Simulation summary

Task: estimate the DFT (r2SCAN) result for a neutral S-on-Te antisite (site 1 of 3) in CdZn3STe3 (Pm) (32-atom cell, from the pure elements).
Answer: E_f -0.48 eV

Task: estimate the r2SCAN+SOC result for a neutral In-on-Sc antisite (12-fold site) in Sc5InAl2 (I4/mcm) (32-atom cell, from the pure elements) (remark: doubtful: it includes the strain energy of another functional's geometry).
Answer: E_f 0.43 eV